DFT results

r²SCAN+rVV10 predicts that cesium tetraiodocadmate (space group #121) has a net magnetic moment μ of 0.00 Bohr magnetons per atom.
PBEsol+DMFT at 600 K, paramagnetic predicts that Ni3O4 (space group #227) (double counting: following, kelvin: 600) has a DMFT long-time local moment along one axis in the paramagnetic state, maximum over sites of 3.8 μ_B and a largest single-axis instantaneous local moment from dynamical mean-field theory of 3.81 μ_B.
DFT (r2SCAN) gives B6Eu3Rh8 (space group #69) a max. atomic moment of 6.71 μ_B, a spontaneous magnetization of 1.01 T, a magnitude of the spin polarisation P at the Fermi energy of 55 % and an energy by which FM order is favored over the best competing order of 7 meV per magnetic atom.
DFT (r2SCAN) gives Li9SiSn2 (space group #6) a ρ of 2.70 g/cm^3, an energy relative to competing phases of 17 meV atom⁻¹, a cohesive energy per atom of 2.48 eV per atom and an electronic DOS g(EF) of 0.17 per eV per atom.
r²SCAN+U+rVV10 gives NaMn2O3(OH) (space group P-1) a max. atomic moment of 3.30 μ_B, a spontaneous magnetization of 0.00 T and an energy by which FM order is favored over the best competing order of -42 meV per magnetic atom.
DFT (PBE) predicts that BaPtTe (space group #216) has a ρ of 8.31 g/cm^3, an energy relative to competing phases of 394 meV atom⁻¹, a cohesive energy per atom of 4.10 eV per atom and an electronic DOS g(EF) of 0.02 per eV per atom.
DFT (r2SCAN) gives B2FLi3O4 (space group #4) a ΔEf of -2.66 eV per atom.
DFT (r2SCAN) predicts that Cs3N3Te (space group #8) has a ΔEf of -0.61 eV per atom.
DFT (PBEsol) gives K3O12W4 (space group #123) a cell volume per atom of 12.4 Å3/atom.
hybrid DFT (HSE06) predicts that cesium hexafluorobismuthate (space group #148) has a theoretical band-gap energy of 5.70 eV.
r²SCAN+rVV10 predicts that LiSe2Sn (space group #166) has a cell volume per atom of 21.8 Å3/atom.
r²SCAN+rVV10 predicts that Li2Se4SnZn (space group #7) has a net magnetic moment μ of 0.00 Bohr magnetons per atom.
r²SCAN with independent particles and HSE06's gap, at long wavelengths gives K2Mg2BiSb (space group P4/nmm) (gap: HSE06, wavelength: 589, thickness: 500) a zero-frequency IPA refractive index n(0) of 2.84 and a long-wavelength birefringence in the independent-particle approximation of 0.099.
r²SCAN+rVV10 predicts that CuRbTe (space group #194) has a ΔEf of -0.68 eV per atom.
DFT (r2SCAN) gives BaMn3O6 (space group #12) a net magnetic moment μ of 0.39 Bohr magnetons per atom.
DFT (r2SCAN) predicts that Br3I3K2Pd (space group #160) has a ρ of 4.21 g/cm^3, an energy relative to competing phases of 45 meV atom⁻¹ and a cohesive energy per atom of 2.48 eV per atom.